Calculated properties

At the r2SCAN+rVV10 level, SiH4 on the bare In0.5Ga0.5As(110) surface (coverage 0.69 per nm², intact) (remark: the alloy is an ordered stand-in) shows a net Bader charge on the adsorbate of 0.00 e and a vacuum level shift on adsorption of -0.18 eV.